With rev-vdW-DF2, we obtain for substitutional C at a top-layer Si site of the Si-terminated ZrSi2(021) surface (lattice constants c < a < b) a shortest d(C–Zr) of 2.35 Å.